Computed values

crystal, symmetry, case, functional, remark, result
VMn, Pm-3m, "double counting: fixed, bands: r2scan, kelvin: 600", "r2SCAN+DMFT at 600 K with a fixed double counting, paramagnetic", -, paramagnet's gap by DMFT 0.0 eV; mass enhancement by DMFT 1.21; lasting local moment by DMFT 0.09 μB; instantaneous local moment by DMFT 1.84 μB
AlO(NO3), Pnma, -, derived from DFT (r2SCAN), -, band gap of the r2SCAN run from which G0W0 starts 3.53 eV
V3Mn3C4, C2/m, -, r2SCAN, -, largest atomic moment 2.83 μB; magnetisation 0.00 T; size of the spin polarisation at Fermi level 0.00 %; lead of parallel spins over the best other order -22 meV per magnetic atom
Ru2O5, C2/c, -, r2SCAN+rVV10, -, largest atomic moment 0.95 μB; magnetisation 0.00 T; size of the spin polarisation at Fermi level 0.00 %; lead of parallel spins over the best other order -100.2 meV per magnetic atom
Zr5O2N4I4, P-3m1, -, r2SCAN+rVV10, -, volume 19.0 Å³ per atom
CO2 phase I, -, -, r2SCAN+rVV10, -, calculated band gap 7.51 eV
Pa2Sn4O9, I4/m, -, r2SCAN, -, net magnetic moment 0.00 μB per atom
MnRuIrBe, P4mm, -, r2SCANh, -, volume 12.2 Å³ per atom
LuCoC, P42/mmc, bands: pbesol, PBEsol+Gutzwiller, -, "mass enhancement by the Gutzwiller approximation 1.28; electronic heat capacity coefficient γ by the Gutzwiller approximation, per formula unit 7.7 mJ/(mol K²); root-mean-square local moment along one axis by the Gutzwiller approximation, on the most magnetic site 1.45 μB"
BiBO3, P6322, -, r2SCAN+rVV10, -, formation energy -2.00 eV per atom
CoGa2VTe6, P3m1, -, r2SCAN+rVV10, the magnetic order is undecided, largest atomic moment 2.36 μB; magnetisation 0.04 T; size of the spin polarisation at Fermi level 34 %
half-Heusler MnCoSb, F-43m, -, r2SCAN, -, calculated band gap 0.00 eV